Computed values

[r2SCAN] (112̄0) C1 Ta1 Ti1 surface (space group P3m1), slab thickness = 6.1 Å: surface energy per unit area = 3.2 J m⁻²
[rev-vdW-DF2] ZrVS2Se2 (space group P2/m): volume per atom = 21 Å^3/atom
[PBEsol+DMFT] CuCl4 (space group C2/m): largest persistent d-electron local moment in the paramagnet = 0.790 μB, max. instantaneous d moment = 0.896 μB
[r²SCAN+rVV10] Mo3 S6 Se2 W1 (space group Imm2), neutral interstitial hydrogen atom, 24-site supercell: computed HOMO-LUMO gap = 0.000 eV